{"compound": "low-density amorphous InGaZnO4 (5.53 g/cm³)", "system": "In atom (neighbours O at 2.08, 2.15, 2.25 and 2.30 Å; nearest metal Zn at 2.91 Å; 3.59 Å from the defect) with the most spin in its sphere at an O vacancy holding one H (charge 0; as H on metal; the missing O was bonded to 2 In and 1 Ga; nearest metals Ga at 1.7 Å, In at 2.6 Å, Ga at 2.9 Å, Zn at 3.2 Å and Ga at 3.5 Å)", "method": "HSE06 on r²SCAN geometries", "remark": "not checked against measurements; a learned potential made the glass; it may ionize in a larger cell; this method's Ga and In couplings were 30 to 70% too small in two measured radicals; the isotropic part lacks core polarization; this form is never the stable one in HSE06", "¹¹⁵In isotropic hyperfine coupling constant [MHz]": 5343, "principal hyperfine parameter Aii of ¹¹⁵In (smallest in magnitude) [MHz]": 5285, "¹¹⁵In hyperfine coupling tensor principal component (intermediate in magnitude) [MHz]": 5289, "principal ¹¹⁵In hyperfine coupling constant of greatest magnitude [MHz]": 5456}
{"compound": "amorphous In-Ga-Zn-O (In:Ga:Zn = 1:1:2)", "system": "In atom (neighbours O at 2.14, 2.14, 2.15, 2.16, 2.33 and 2.35 Å; nearest metal In at 3.17 Å; 2.94 Å from the defect) at interstitial H (charge 0; as H on metal; nearest metals Zn at 1.8 Å, Ga at 2.7 Å, Zn at 2.9 Å, In at 2.9 Å and In at 3.2 Å)", "method": "HSE06 on r²SCAN geometries", "remark": "a learned potential made the glass; the structure isn't a minimum in HSE06; this method's Ga and In couplings were 30 to 70% too small in two measured radicals; the isotropic part lacks core polarization; this form is never the stable one in HSE06", "¹¹⁵In isotropic hyperfine coupling constant [MHz]": -37.9, "principal hyperfine parameter Aii of ¹¹⁵In (smallest in magnitude) [MHz]": -37.0, "¹¹⁵In hyperfine coupling tensor principal component (intermediate in magnitude) [MHz]": -37.8, "principal ¹¹⁵In hyperfine coupling constant of greatest magnitude [MHz]": -38.8}
{"compound": "amorphous In-Ga-Zn-O (In:Ga:Zn = 2:1:1)", "system": "In atom (neighbours O at 2.05, 2.12, 2.19 and 2.24 Å; H at 1.89 and 1.94 Å; nearest metal Zn at 2.96 Å; 1.83 Å from the defect) at an O vacancy holding two H (charge +1; as two H on metals; the missing O was bonded to 1 In, 1 Ga and 2 Zn; nearest metals In at 1.8 Å, Zn at 2.2 Å, Zn at 2.2 Å, Ga at 2.3 Å and Zn at 3.5 Å)", "method": "LAK on r²SCAN geometries", "remark": "a learned potential made the glass; the structure isn't a minimum in HSE06; the isotropic part lacks core polarization; this form is never the stable one in HSE06", "¹¹⁵In isotropic hyperfine coupling constant [MHz]": -349, "principal hyperfine parameter Aii of ¹¹⁵In (smallest in magnitude) [MHz]": -328, "¹¹⁵In hyperfine coupling tensor principal component (intermediate in magnitude) [MHz]": -356, "principal ¹¹⁵In hyperfine coupling constant of greatest magnitude [MHz]": -362}
{"compound": "amorphous indium zinc oxide with an atomic In:Zn ratio of 2:1", "system": "In atom (neighbours O at 2.06, 2.11, 2.12, 2.15 and 2.20 Å; nearest metal In at 3.13 Å; 2.78 Å from the defect) at interstitial H (charge 0; as H on metal; nearest metals Zn at 1.7 Å, Zn at 2.4 Å, In at 2.8 Å, In at 3.1 Å and Zn at 3.2 Å)", "method": "LAK on r²SCAN geometries", "remark": "a learned potential made the glass; the structure isn't a minimum in HSE06; the isotropic part lacks core polarization; this form is never the stable one in HSE06", "¹¹⁵In isotropic hyperfine coupling constant [MHz]": -42.3, "principal hyperfine parameter Aii of ¹¹⁵In (smallest in magnitude) [MHz]": -41.3, "¹¹⁵In hyperfine coupling tensor principal component (intermediate in magnitude) [MHz]": -42.6, "principal ¹¹⁵In hyperfine coupling constant of greatest magnitude [MHz]": -43.1}
{"compound": "In2O3 in the amorphous phase", "system": "In atom (neighbours O at 2.08, 2.08, 2.21 and 2.37 Å; nearest metal In at 3.06 Å; 2.01 Å from the defect) with the most spin in its sphere at an O vacancy (charge +1; the missing O was bonded to 4 In; nearest metals In at 2.0 Å, In at 2.3 Å, In at 2.4 Å, In at 2.8 Å and In at 4.0 Å)", "method": "LAK on r²SCAN geometries", "remark": "not checked against measurements; a learned potential made the glass; it may ionize in a larger cell; the isotropic part lacks core polarization; this form is never the stable one in HSE06", "¹¹⁵In isotropic hyperfine coupling constant [MHz]": 3406, "principal hyperfine parameter Aii of ¹¹⁵In (smallest in magnitude) [MHz]": 3327, "¹¹⁵In hyperfine coupling tensor principal component (intermediate in magnitude) [MHz]": 3336, "principal ¹¹⁵In hyperfine coupling constant of greatest magnitude [MHz]": 3554}
{"compound": "amorphous In-Ga-Zn oxide (In:Ga:Zn = 5:1:3)", "system": "In atom (neighbours O at 2.09, 2.12, 2.14, 2.17 and 2.29 Å; nearest metal In at 3.03 Å; 2.27 Å from the defect) at an O vacancy (charge +1; the missing O was bonded to 4 In; nearest metals In at 2.0 Å, In at 2.0 Å, In at 2.3 Å, In at 3.6 Å and In at 3.7 Å)", "method": "r2SCAN meta-GGA", "remark": "not checked against measurements; a learned potential made the glass; it may ionize in a larger cell; this method's Ga and In couplings were 30 to 70% too small in two measured radicals; the isotropic part lacks core polarization; this form is never the stable one in HSE06", "¹¹⁵In isotropic hyperfine coupling constant [MHz]": 344, "principal hyperfine parameter Aii of ¹¹⁵In (smallest in magnitude) [MHz]": 319, "¹¹⁵In hyperfine coupling tensor principal component (intermediate in magnitude) [MHz]": 323, "principal ¹¹⁵In hyperfine coupling constant of greatest magnitude [MHz]": 389}
{"compound": "amorphous In-Ga-Zn-O (In:Ga:Zn = 3:2:1)", "system": "In atom (neighbours O at 2.04, 2.09, 2.20, 2.21 and 2.27 Å; nearest metal Ga at 3.01 Å; 4.7 Å from the defect) at interstitial H (charge 0; as H on metal; nearest metals Zn at 1.7 Å, Ga at 2.5 Å, In at 2.8 Å, Ga at 2.9 Å and In at 2.9 Å)", "method": "HSE06 on r²SCAN geometries", "remark": "a learned potential made the glass; this method's Ga and In couplings were 30 to 70% too small in two measured radicals; the isotropic part lacks core polarization; this form is never the stable one in HSE06", "¹¹⁵In isotropic hyperfine coupling constant [MHz]": 25.7, "principal hyperfine parameter Aii of ¹¹⁵In (smallest in magnitude) [MHz]": 23.6, "¹¹⁵In hyperfine coupling tensor principal component (intermediate in magnitude) [MHz]": 23.7, "principal ¹¹⁵In hyperfine coupling constant of greatest magnitude [MHz]": 29.8}
{"compound": "amorphous In-Ga-Zn oxide (In:Ga:Zn = 2:3:1)", "system": "In atom (neighbours O at 2.07, 2.08, 2.18, 2.27 and 2.29 Å; nearest metal In at 3.12 Å; 4.51 Å from the defect) at an O vacancy (charge +1; the missing O was bonded to 3 In; nearest metals In at 2.0 Å, In at 2.1 Å, In at 2.5 Å, Zn at 3.4 Å and Ga at 3.5 Å)", "method": "HSE06 on r²SCAN geometries", "remark": "not checked against measurements; a learned potential made the glass; this method's Ga and In couplings were 30 to 70% too small in two measured radicals; the isotropic part lacks core polarization; this form is never the stable one in HSE06", "¹¹⁵In isotropic hyperfine coupling constant [MHz]": 149, "principal hyperfine parameter Aii of ¹¹⁵In (smallest in magnitude) [MHz]": 147, "¹¹⁵In hyperfine coupling tensor principal component (intermediate in magnitude) [MHz]": 147, "principal ¹¹⁵In hyperfine coupling constant of greatest magnitude [MHz]": 153}
{"compound": "amorphous indium zinc oxide with an atomic In:Zn ratio of 1:1", "system": "In atom (neighbours O at 2.03, 2.12, 2.14, 2.21 and 2.24 Å; nearest metal Zn at 3.04 Å; 4.92 Å from the defect) at an O vacancy holding one H (charge 0; as H on metal; the missing O was bonded to 2 In and 2 Zn; nearest metals In at 2.0 Å, Zn at 2.1 Å, In at 2.2 Å, Zn at 2.3 Å and Zn at 3.0 Å)", "method": "r2SCAN meta-GGA", "remark": "not checked against measurements; a learned potential made the glass; it may ionize in a larger cell; this method's Ga and In couplings were 30 to 70% too small in two measured radicals; the isotropic part lacks core polarization; this form is never the stable one in HSE06", "¹¹⁵In isotropic hyperfine coupling constant [MHz]": 71.0, "principal hyperfine parameter Aii of ¹¹⁵In (smallest in magnitude) [MHz]": 61.0, "¹¹⁵In hyperfine coupling tensor principal component (intermediate in magnitude) [MHz]": 63.0, "principal ¹¹⁵In hyperfine coupling constant of greatest magnitude [MHz]": 89.0}
{"compound": "amorphous In-Ga-Zn oxide (In:Ga:Zn = 2:1:2)", "system": "In atom (neighbours O at 2.06, 2.16, 2.17, 2.26, 2.32 and 2.55 Å; nearest metal Zn at 3.23 Å; 5.55 Å from the defect) at an O vacancy (charge +1; the missing O was bonded to 1 In, 1 Ga and 1 Zn; nearest metals In at 2.1 Å, Zn at 2.2 Å, Ga at 2.5 Å, Zn at 3.4 Å and Zn at 3.5 Å)", "method": "LAK on r²SCAN geometries", "remark": "not checked against measurements; a learned potential made the glass; it may ionize in a larger cell; the isotropic part lacks core polarization; this form is never the stable one in HSE06", "¹¹⁵In isotropic hyperfine coupling constant [MHz]": 91.0, "principal hyperfine parameter Aii of ¹¹⁵In (smallest in magnitude) [MHz]": 89.0, "¹¹⁵In hyperfine coupling tensor principal component (intermediate in magnitude) [MHz]": 89.0, "principal ¹¹⁵In hyperfine coupling constant of greatest magnitude [MHz]": 94.0}
{"compound": "amorphous In-Ga-Zn-O (In:Ga:Zn = 1:2:1)", "system": "In atom (neighbours O at 2.18, 2.19, 2.19, 2.22, 2.23 and 2.23 Å; nearest metal Ga at 3.12 Å; 3.92 Å from the defect) at an O vacancy holding one H (charge 0; as H on metal; the missing O was bonded to 1 In and 2 Ga; nearest metals In at 1.5 Å, Ga at 1.8 Å, Zn at 2.3 Å, Ga at 2.8 Å and Zn at 3.7 Å)", "method": "HSE06 on r²SCAN geometries", "remark": "not checked against measurements; a learned potential made the glass; this method's Ga and In couplings were 30 to 70% too small in two measured radicals; the isotropic part lacks core polarization; this form is never the stable one in HSE06", "¹¹⁵In isotropic hyperfine coupling constant [MHz]": -27.8, "principal hyperfine parameter Aii of ¹¹⁵In (smallest in magnitude) [MHz]": -27.6, "¹¹⁵In hyperfine coupling tensor principal component (intermediate in magnitude) [MHz]": -27.7, "principal ¹¹⁵In hyperfine coupling constant of greatest magnitude [MHz]": -28.2}
{"compound": "amorphous In-Ga-Zn-O (In:Ga:Zn = 3:1:1)", "system": "In atom (neighbours O at 2.12, 2.15, 2.15, 2.17 and 2.34 Å; nearest metal In at 3.13 Å; 2.12 Å from the defect) with the most spin in its sphere at an O vacancy (charge +1; the missing O was bonded to 3 In and 1 Zn; nearest metals In at 2.1 Å, In at 2.3 Å, Zn at 2.6 Å, In at 2.7 Å and Zn at 2.9 Å)", "method": "LAK on r²SCAN geometries", "remark": "not checked against measurements; a learned potential made the glass; it may ionize in a larger cell; the isotropic part lacks core polarization; this form is never the stable one in HSE06", "¹¹⁵In isotropic hyperfine coupling constant [MHz]": 1432, "principal hyperfine parameter Aii of ¹¹⁵In (smallest in magnitude) [MHz]": 1394, "¹¹⁵In hyperfine coupling tensor principal component (intermediate in magnitude) [MHz]": 1397, "principal ¹¹⁵In hyperfine coupling constant of greatest magnitude [MHz]": 1505}